First-principles data

Q: What does HSE06 give for Hf2ZrTa2Fe2Os5Ir3Al5 in C2, no. 5?
A: The computed E_g (direct) is 1.38 eV and the computed E_g (with SOC) is 1.20 eV.

Q: What does r2SCAN give for KAu3Hf2O6 in C2/m, no. 12?
A: The computed E_g (direct) is 2.05 eV.